Computed values

Al substituting for W at the (114)[1-10] symmetric tilt grain boundary in C11b WSi2, substituting on the most compressed W site, one solute atom per 0.82 nm² | r2SCAN meta-GGA (remark: not checked against measurements) | segregation energy from a substitutional site in bulk WSi2 (negative if bound) -0.39 eV